Calculated properties

We ran r²SCAN+rVV10 on the (0001) surface of Nb3Te4 [P63/m] (7.2 Å film) and found that its density of states within about 0.2 eV of the Fermi level is 0.533 states/eV per atom.